the gas-phase reaction In(dmap)3 + H2O → In(OH)(dmap)2 + Hdmap, dmap: 1-dimethylamino-2-propoxo by PBE0-D3(BJ) (remark: not checked against measurements) => reaction enthalpy at 298 K 14.5 kJ/mol, reaction entropy at 298 K and 1 bar 70 J/(mol K)
the gas-phase reaction Nb(NMe2)5 + SiH4 → NbH(NMe2)4 + SiH3(NMe2) by r2SCAN-D4//PBE0-D3(BJ) (remark: not checked against measurements) => reaction enthalpy at 298 K 27.2 kJ/mol
bimolecular oxidative-addition reaction between MoCl₄(g) and NH₃(g) producing MoH(NH₂)Cl₄(g) by PBE0-D3(BJ)//ωB97X-D3(BJ) (remark: the same calculation in ωB97M-V missed its lab check on transition metals' reaction enthalpies; a species has a lower, rearranged form) => reaction enthalpy at 298 K 104.9 kJ/mol
gas-phase oxidative addition RhCp(CO) + HCl → RhHCpCl(CO) by PBE0-D3(BJ)//ωB97X-D3(BJ) (remark: the same calculation in ωB97M-V missed its lab check on transition metals' reaction enthalpies) => reaction enthalpy at 298 K -156.8 kJ/mol